First-principles data

[BEEF-vdW] LuWO4 (P2/c), at 20 GPa: density of states within about 0.4 eV of the Fermi level = 0.498 states/eV per atom
[GGA-PBEsol] Zr2FeAl3 (R-3m): density of states within about 0.4 eV of the Fermi level = 0.951 states/eV per atom, spin polarisation near the Fermi level = -8.64 %, largest spin moment on one atom = 1.750 μB